Q: What does PBEsol give for Ni3Si5P in P3m1?
A: The crystal density is 4.856 g/cm^3, the mean nearest-neighbor separation is 2.329 Å, the a is 3.808 Å, the length of lattice vector c is 9.460 Å and the average of the 10 shortest interatomic distances from the P site is 2.585 Å.

Q: What does PBEsol give for 21R-carborundum in R3m, no. 160 ((101̄0) in-plane biaxial strain of +0.8%)?
A: The length of lattice vector c is 53.32 Å, the crystal density is 3.174 g/cm^3, the mean nearest-neighbor separation is 1.889 Å, the shortest C–X distance (X in the first shell) is 1.889 Å, the maximum first-shell C–neighbour separation r_max is 1.907 Å and the ε⊥ (normal to the (101̄0) plane) is -0.273 %.
As measured, unstrained SiC (21R (ccchcch stacking), R3m) has a = 3.073, c = 52.78 Å (hexagonal axes). As measured, unstrained SiC (6H, P63mc) has a density of 3.21 g/cm³.

Q: What does PET-MAD-S 1.6+D3(BJ) (machine-learned potential) give for trigonal Ga₄Te₂SeS in P3m1, no. 156?
A: The compression modulus is 30 GPa.

Task: estimate the PBEsol result for a 2D sheet of SbVTe₄ (+3% in-plane uniaxial strain perpendicular to the shortest lattice vector, other dimensions fixed).
Answer: calculated band gap 0.00 eV

Q: What does r2SCAN give for hexagonal magnesium telluride in P6₃mc, no. 186 (under 4.5 GPa pressure)?
A: The electron effective mass m* is 0.37 mₑ.

Task: estimate the PET-MAD-S 1.6 (machine-learned potential) result for AuInS3 in C2/c.
Answer: lowest Γ-point phonon frequency excluding acoustic modes (imaginary reported as negative) 36.59 cm⁻¹

Task: estimate the vdW-DF-cx result for BaSrZr2O6 in Pmm2 (remark: doubtful).
Answer: hole conductivity effective mass (directional harmonic mean) 1.216 mₑ

Q: What does CHGNet 0.3.0 (machine-learned potential) give for Ge2BiSbTe5 in Cm (+2% biaxial strain in the (010) plane)?
A: The mean atomic volume is 32.9 Å³ per atom.

Q: What does PET-OMat-S (machine-learned potential) give for BaSrTi2O6 in Cm?
A: The mean atomic volume is 12.9 Å³ per atom.

Q: What does PBEsol give for trigonal ordered In₀.₅Ga₀.₅N in P3m1, no. 156 (P3m1 atomic arrangement with 38% mixed pairs)?
A: The crystal density is 6.586 g/cm^3, the mean nearest-neighbor separation is 2.001 Å, the a is 3.354 Å and the length of lattice vector c is 22.00 Å.

Q: What does optB88-vdW give for GeSnSSe in R3m?
A: The lowest Γ-point phonon frequency excluding acoustic modes (imaginary reported as negative) is 62.87 cm⁻¹.

Q: What does PBE give for tetragonal Pb₂MgMoO₆ in I4/m, no. 87?
A: The mean atomic volume is 12.9 Å³ per atom.

Q: What does PBE give for trigonal elemental selenium in P3₁21, no. 152?
A: The calculated minimum vertical band gap is 0.322 eV.
When Se (β, P21/c) is measured, the band gap is 1.74 eV.

Task: estimate the PET-OMAD-S (machine-learned potential) result for hexagonal TaNb₅As₆ in P6̄m2, no. 187.
Answer: elastic stiffness coefficient c44 153.4 GPa, Poisson's ratio (Voigt–Reuss–Hill average) 0.260, longitudinal sound velocity vl (polycrystalline) 5.553 km s⁻¹, S-wave velocity of the polycrystalline material 3.161 km s⁻¹ and ΘD (elastic) 405.9 K

Q: What does SevenNet-l3i5+D3(BJ) (machine-learned potential) give for trigonal Zn₂PCl in P3m1, no. 156 (+3% (0001) biaxial strain, out-of-plane dimension fixed)?
A: The strain energy is 14.77 meV per atom and the half-trace of the in-plane stress tensor (compression negative) is 3.236 GPa.

Q: What does PBE give for trigonal Sc₂CO in P3m1, no. 156 (constrained to the Ga₂CO lattice) (remark: without LO-TO splitting)?
A: The highest optical phonon frequency at Γ is 722 cm⁻¹.